* Ga2Pu (No. 191): DFT (r2SCAN) unscreened Drude plasma energy 4.33 eV, lowest bare plasma energy over all polarisations 3.74 eV, energy of the lowest plasmon mode 14.10 eV, solar absorptance of an opaque sample 46 %, luminous transmittance of a 10 nm thick film 23 %, spectral width of the indefinite-permittivity range 0.00 eV
* Eu2SiN3 (No. 64): DFT (r2SCAN) volume scaling exponent of the magnetic moment 0.08, incompressibility K 133 GPa
* SrNiPdZn (R3m): DFT (r2SCAN) magnitude of CQ(Ni) 12.1 MHz, position of the highest-frequency peak in the nickel NQR spectrum 6.07 MHz, principal EFG component Vzz at the Pd site 9.45 ×10²¹ V/m², η of the EFG at Pd 0.00, magnitude of CQ(Pd) 151 MHz, position of the highest-frequency peak in the palladium NQR spectrum 45.2 MHz
* Ga3Pd4MgLa2 (No. 115): DFT (r2SCAN) ΔEf -0.82 eV/atom
* C4N4Te (No. 19): r2SCAN+rVV10 shifted to the HSE06 gap real part of the refractive index for E ∥ a at 589 nm 2.66, real part of the refractive index for E ∥ b at 589 nm 2.35, nc(589 nm) 2.21
* GaYBaS4 (No. 11): r2SCAN+rVV10 principal EFG component Vzz at the Ba site -7.50 ×10²¹ V/m², η of the EFG at Ba 0.25, magnitude of CQ(Ba) 42.8 MHz, position of the highest-frequency peak in the barium NQR spectrum 21.6 MHz, principal EFG component Vzz at the Y site -6.85 ×10²¹ V/m², η of the EFG at Y 0.99
* GaZn2Ir (No. 194): DFT (r2SCAN) unscreened Drude plasma energy 5.82 eV, lowest bare plasma energy over all polarisations 4.79 eV, energy of the lowest plasmon mode 16.55 eV, solar absorptance of an opaque sample 40 %, luminous transmittance of a 10 nm thick film 32 %, spectral width of the indefinite-permittivity range 0.00 eV
* HfV2B6 (P6/mmm): DFT (r2SCAN) ΔEf -0.80 eV/atom
* Bi2GaK3 (No. 72): r2SCAN+rVV10 cell volume per atom 39.5 Å^3/atom
* Co3La2 (No. 164): r2SCAN+rVV10 imaginary part of the interband dielectric function at 3 eV 15, imaginary part of the interband dielectric function at 5 eV 5.4
* OsOBr2 (No. 71): r2SCAN+rVV10 cell volume per atom 20.8 Å^3/atom
* Al2GaV (No. 139): DFT (r2SCAN) shear modulus 106 GPa, Young's modulus (Y) 251 GPa, Poisson's ratio σ 0.18, crystal density 5.03 g/cm³, incompressibility K 132 GPa, elastic anisotropy (universal index) 0.33